Relaxed structures from a DFT study of Cl on O's site next to N on O's site in ZrO2 (P21/c); on the O site with 4 Zr at a mean 2.21 Å and the O site with 3 Zr at a mean 2.09 Å

They can include metastable forms, forms that only their symmetry keeps from distorting, and reference structures, such as a clean host or a free molecule. Many lattices were held, and may come from another functional. Learned potentials proposed many of the starting structures, and made any amorphous part.

A supercell with the defect (1 Cl, 1 N, 94 O and 48 Zr atoms, charge -1, net moment 1 μB), relaxed in HSE06:
144
Lattice="-4.2917 -10.4497 -5.2508 4.2917 -10.4497 5.2508 -11.1685 5.2249 5.2802" pbc="T T T"
Zr -3.397 -10.248 -3.773
O -4.967 -9.143 -2.772
O -4.505 -11.818 -2.474
O -4.504 -6.624 -2.531
O -2.624 -14.793 -1.817
O -7.78 -9.58 -1.835
O -2.639 -9.594 -1.806
O -2.757 -4.553 -1.798
Zr -6.056 -10.671 -1.534
Zr -6.058 -5.479 -1.521
Zr -3.812 -13.296 -1.076
Zr -8.964 -8.068 -1.086
Zr -3.81 -8.079 -1.104
O -2.089 -17.403 -0.813
O -7.245 -12.168 -0.803
O -2.095 -12.181 -0.797
O -7.248 -6.991 -0.779
O -2.061 -7.026 -0.812
O -12.403 -6.945 -0.784
O -0.187 -19.506 -0.149
O -5.387 -14.418 -0.11
O -0.223 -14.387 -0.131
O -10.534 -9.169 -0.103
O -5.383 -9.2 -0.124
O -0.219 -9.197 -0.111
O -10.552 -3.958 -0.103
O -0.241 -4.011 -0.083
O -5.669 -4.022 0.024
O -4.926 -11.724 0.135
O -10.073 -6.489 0.143
O -4.899 -6.535 0.132
O -3.071 -13.951 0.811
O -8.206 -8.728 0.822
O -3.057 -8.731 0.817
O -13.337 -3.483 0.821
O -3.13 -3.518 0.755
O -8.29 -3.44 0.871
Zr -1.337 -18.062 1.099
Zr -6.483 -12.831 1.113
Zr -1.339 -12.833 1.094
Zr -11.65 -7.611 1.118
Zr -6.489 -7.606 1.11
Zr -1.33 -7.636 1.109
Zr -11.616 -2.39 1.132
Zr -6.524 -2.386 1.151
Zr -1.279 -2.422 1.156
Zr -4.251 -15.457 1.549
Zr 0.919 -15.462 1.53
Zr -4.249 -10.229 1.533
Zr 0.944 -10.238 1.516
Zr -4.255 -5.019 1.549
Zr 0.916 -5.017 1.521
Zr -4.253 0.197 1.521
Zr -9.395 -10.222 1.551
Zr -9.405 -5.004 1.557
O -2.563 -16.596 1.831
O -7.677 -11.332 1.847
O -2.557 -11.339 1.825
O -12.821 -6.103 1.849
O -7.677 -6.09 1.837
O -2.52 -6.12 1.831
O -2.54 -0.927 1.771
O -7.705 -0.853 1.853
O -0.788 -14.39 2.455
O -5.826 -14.322 2.516
O -10.96 -9.093 2.527
O -5.815 -9.102 2.519
O -0.632 -9.117 2.52
O -10.968 -3.878 2.542
O -0.65 -3.891 2.526
O -5.813 1.342 2.512
O -5.813 -3.872 2.574
O -0.266 -11.844 2.728
O -5.359 -17.028 2.768
O -10.496 -11.761 2.769
O -5.354 -11.789 2.767
O -10.506 -6.567 2.773
O -5.358 -6.57 2.755
O -0.193 -6.576 2.757
O -10.516 -1.339 2.783
O -5.368 -1.335 2.762
O -8.634 -14.779 3.437
O -3.521 -14.802 3.448
O -3.49 -9.565 3.44
O -3.473 -4.335 3.431
O -8.645 -9.575 3.468
O 1.694 -9.622 3.461
O -8.655 -4.355 3.486
O -8.655 0.905 3.466
Zr -6.922 -15.895 3.747
Zr -1.774 -10.687 3.723
Zr -6.897 -10.645 3.748
Zr -1.763 -5.46 3.735
Zr -12.084 -5.441 3.75
Zr -6.949 -0.187 3.735
Zr -12.065 -10.653 3.758
Zr -6.922 -5.436 3.75
Zr -12.12 -0.231 3.754
Cl 2.338 -12.537 3.888
Zr 0.139 -13.506 4.182
Zr -4.682 -13.287 4.174
Zr -9.76 -13.214 4.179
Zr -4.675 -8.054 4.166
Zr 0.493 -8.08 4.158
Zr -9.825 -8.047 4.178
Zr -9.842 -2.822 4.187
Zr -4.677 -2.822 4.159
Zr -9.897 2.469 4.217
O -8.078 -6.995 4.432
O -8.069 -12.158 4.471
O -2.96 -12.194 4.461
O -2.954 -6.955 4.457
O -8.106 -1.727 4.461
O -1.087 -9.196 5.135
O -6.246 -9.155 5.157
O -6.239 -3.943 5.159
O -10.93 -11.684 5.39
O -5.78 -11.689 5.398
O -0.666 -11.738 5.379
O -10.922 -6.488 5.397
O -5.759 -6.477 5.358
O -0.629 -6.508 5.38
O -10.939 -1.287 5.411
O -5.782 -1.251 5.387
N -11.024 4.003 5.369
O 1.24 -8.741 6.047
O -3.901 -3.481 6.048
O -9.09 -8.667 6.127
O -3.919 -8.708 6.069
O -9.104 -3.418 6.113
O -9.084 1.741 6.091
Zr -7.35 -2.357 6.35
Zr -7.35 -7.576 6.368
Zr -2.189 -7.624 6.361
Zr -5.124 -10.194 6.83
Zr -5.064 -5 6.759
O -8.401 -5.906 6.914
O -8.515 -11.318 7.06
O -3.356 -6.089 7.068
O -8.516 -0.852 7.091
O -6.689 -9.07 7.797
O -6.606 -3.81 7.762
O -6.145 -6.515 7.959
Zr -7.582 -5.234 8.942
